First-principles data

Sr2Si5N8(100) surface in Pmn2_1, No. 31
functional: r2SCAN
E_vac − E_VBM: 5.41 eV

NdSmO3(01-12) surface in R-3, No. 148
functional: r²SCAN+rVV10
remark: 4f levels left out
E_vac − E_VBM: 4.38 eV

nickel dioxide(311) surface in Fd-3m, No. 227, no spin
functional: r2SCAN
E_vac − E_VBM: 6.74 eV

ordered K0.5Na0.5Cu3S2(0001) surface in R-3m, No. 166
functional: r²SCAN+rVV10
E_vac − E_VBM: 3.18 eV

alpha-arsenic telluride(100) surface in C2/m, No. 12
functional: r²SCAN+rVV10
E_vac − E_VBM: 4.88 eV

FeSeS(110) surface in Pmn2_1, No. 31, no spin
functional: r²SCAN+rVV10
E_vac − E_VBM: 4.93 eV

BaI2 in Pa-3, (111) surface
functional: r2SCAN
E_vac − E_VBM: 6.69 eV

DyScSe3 in Pnma, (121) surface
functional: r²SCAN+rVV10
remark: 4f levels left out
E_vac − E_VBM: 5.94 eV